r2SCAN meta-GGA gives LaIrPdGa$_2$ (space group P4/nmm) a main component V$_{zz}$ of the EFG tensor at Ir of -8.02 ×10²¹ V/m² and an Ir-site field-gradient asymmetry parameter of 0.00.

r2SCAN meta-GGA gives Sr$_5$Ga$_2$ (space group C2/c) a main component V$_{zz}$ of the EFG tensor at Ga of -4.58 ×10²¹ V/m², a Ga-site field-gradient asymmetry parameter of 0.54, a magnitude of C$_Q$(Ga) of 18.9 MHz and a highest Ga NQR frequency of 9.91 MHz.

r2SCAN meta-GGA gives Ba2AuIn7 (space group P-4m2) a main component V$_{zz}$ of the EFG tensor at Au of -9.23 ×10²¹ V/m² and an Au-site field-gradient asymmetry parameter of 0.00.

r2SCAN meta-GGA predicts that PtAu$_5$ (space group C2/m) has a main component V$_{zz}$ of the EFG tensor at Pt of -4.29 ×10²¹ V/m² and a Pt-site field-gradient asymmetry parameter of 0.25.

r2SCAN meta-GGA predicts that IrAgIn$_4$ (space group I4/mcm) has a main component V$_{zz}$ of the EFG tensor at Ir of 2.99 ×10²¹ V/m², an Ir-site field-gradient asymmetry parameter of 0.00, a magnitude of C$_Q$(Ir) of 59.0 MHz and a highest Ir NQR frequency of 29.5 MHz.

r2SCAN meta-GGA predicts that Ag$_2$AuSb (space group I4/mmm) has a main component V$_{zz}$ of the EFG tensor at Au of 1.44 ×10²¹ V/m², an Au-site field-gradient asymmetry parameter of 0.00, a magnitude of C$_Q$(Au) of 19.1 MHz and a highest Au NQR frequency of 9.54 MHz.

r2SCAN meta-GGA gives Ti$_3$IrS$_6$ (space group R-3) a main component V$_{zz}$ of the EFG tensor at Ir of 1.56 ×10²¹ V/m², an Ir-site field-gradient asymmetry parameter of 0.00, a magnitude of C$_Q$(Ir) of 30.8 MHz and a highest Ir NQR frequency of 15.4 MHz.

r2SCAN+rVV10 gives Rb$_6$HgO$_2$ (space group P-31m) a main component V$_{zz}$ of the EFG tensor at Hg of 9.05 ×10²¹ V/m² and a Hg-site field-gradient asymmetry parameter of 0.00.

r2SCAN meta-GGA predicts that Mg$_3$Ir$_2$Ga (space group Fd-3m) has a main component V$_{zz}$ of the EFG tensor at Ir of -16.7 ×10²¹ V/m² and an Ir-site field-gradient asymmetry parameter of 0.00.

r2SCAN meta-GGA gives Nb4AuC3 (space group P63/mmc) a main component V$_{zz}$ of the EFG tensor at Au of -34.1 ×10²¹ V/m², an Au-site field-gradient asymmetry parameter of 0.00, a magnitude of C$_Q$(Au) of 451 MHz and a highest Au NQR frequency of 225 MHz.

r2SCAN+rVV10 predicts that RbAuSe (space group Pmma) has a main component V$_{zz}$ of the EFG tensor at Au of -43.6 ×10²¹ V/m² and an Au-site field-gradient asymmetry parameter of 0.42.

r2SCAN meta-GGA predicts that Fe$_2$Ni$_3$Ir$_2$ (space group C2/m) has a main component V$_{zz}$ of the EFG tensor at Ir of -4.19 ×10²¹ V/m², an Ir-site field-gradient asymmetry parameter of 0.06, a magnitude of C$_Q$(Ir) of 82.7 MHz and a highest Ir NQR frequency of 41.4 MHz.